AsSbSr₄ (No. 63)
functional: MACE-MPA-0 (machine-learned potential)
Hill-averaged shear modulus G_H: 17.85 GPa
Young's modulus (Voigt–Reuss–Hill average): 44.00 GPa
frequency of the highest optical mode at Γ in the computed cell: 133.7 cm^-1
formation energy referenced to the I4/mmm phases of Sr₂Sb and Sr₂As: 12.09 meV atom⁻¹
Poisson's ratio (Voigt–Reuss–Hill average): 0.232
longitudinal sound velocity v_l (polycrystalline): 3.473 km s⁻¹

AuIn₂Pt₅ (No. 139)
functional: GGA-PBEsol
mean atomic volume: 16.2 Å^3/atom

Mo2TeSe3 (C2/m)
functional: BEEF-vdW
remark: doubtful
conduction-band effective mass: 0.72 m_0

φ-AgIn₂ (No. 140), under 2 GPa
functional: HISS
DOS within ~0.2 eV of E_F: 0.293 states/eV per atom

As₃Sc₄Se (No. 65), cell parameters taken from Sc₄Sb₃Se
functional: GGA-PBEsol
remark: without LO-TO splitting
highest optical phonon frequency at Γ: 220 cm^-1

TiAl3-type Pd3In (I4/mmm), at 7.5 GPa
functional: vdW-DF2
DOS within ~0.2 eV of E_F: 0.401 states/eV per atom
mean carrier speed at the Fermi energy: 6.556 10⁵ m/s

Br₂I₄NaRb₂Rh (No. 12), under 2 GPa
functional: HSE06
calculated band-gap energy: 1.95 eV

Li₃SSbSe₃ (No. 8)
functional: HSE06
mean atomic volume: 24.4 Å^3/atom

CaI₄Li₂ (No. 12)
functional: r2SCAN+D3(BJ)-ATM
lowest optical phonon frequency at Γ (imaginary shown as negative): 36.87 cm^-1
direction-averaged optical dielectric constant: 3.324
n_avg (long-wavelength limit, mean over directions): 1.823

ZrCuIn (F-43m)
functional: r²SCAN
crystallographic density D_x: 7.510 g cm⁻³
nearest-neighbor distance averaged over all atoms: 2.685 Å
unit-cell parameter a: 6.201 Å
Cu-site bond length averaged over the 8 nearest neighbours: 2.685 Å

As₃La₆PSe₂ (No. 5)
functional: GGA-PBEsol
DOS within ~0.4 eV of E_F: 0.347 states/eV per atom
frequency of the highest optical mode at Γ in the computed cell: 235.2 cm^-1
formation energy referenced to the Immm phases of La₃As₂Se and La₃P₂Se: 0.899 meV atom⁻¹

Si3GeO8 (Cc)
functional: GGA-PBEsol
calculated band-gap energy: 4.65 eV